First-principles data

With r2SCAN, we obtain for Mg2PuOsO8 (Cmmm) a spacing between the uppermost valence band and the next one of like spin of 0.34 eV.
Calculations on KLiMnSe2 (I-4m2) with r2SCAN yield a spacing between the uppermost valence band and the next one of like spin of 0.61 eV.
Calculations on Li3V5O10 (P-1) with r2SCAN+U yield a spacing between the uppermost valence band and the next one of like spin of 0.00 eV.
Calculations on Pb2US4Br (C2/m) with r2SCAN+rVV10 yield a spacing between the uppermost valence band and the next one of like spin of 0.03 eV.
Calculations on BiCrO4 (Cmcm) with r2SCAN+U yield a spacing between the uppermost valence band and the next one of like spin of 0.03 eV.
Calculations on Cs2RbNpCl6 (P2_1/c) with r2SCAN+rVV10 yield a spacing between the uppermost valence band and the next one of like spin of 0.00 eV.
Calculations on BaCoP2O7 (P2_1/c) with r2SCAN+U yield a spacing between the uppermost valence band and the next one of like spin of 0.00 eV.
With r2SCAN+rVV10, we obtain for K2NbBr4Cl2 (C2/m) a spacing between the uppermost valence band and the next one of like spin of 1.54 eV.
Calculations on EuY3(PO4)4 (Cm) with r2SCAN yield a spacing between the uppermost valence band and the next one of like spin of 0.00 eV.
With r2SCAN+U, we obtain for FeV(P2O7)2 (P1) a spacing between the uppermost valence band and the next one of like spin of 0.08 eV.
With r2SCAN, we obtain for Na3AgNp3S8 (R-3m) a spacing between the uppermost valence band and the next one of like spin of 0.00 eV.
With r2SCAN, we obtain for MgInTiS4 (Imma) a spacing between the uppermost valence band and the next one of like spin of 1.34 eV.